{"compound": "tetragonal As₇Be₈EuNa₇O₃₂Si", "space_group": "I4̄", "method": "r²SCAN", "remark": "the magnetic order is undecided", "largest atomic moment [μB]": 6.73, "magnetisation [T]": 0.12, "lead of parallel spins over the best other order [meV per magnetic atom]": 0.0}
{"compound": "monoclinic FeSb₂Se₄", "space_group": "C2/m", "method": "r²SCAN+rVV10", "largest atomic moment [μB]": 3.38, "magnetisation [T]": 0.00, "lead of parallel spins over the best other order [meV per magnetic atom]": -31}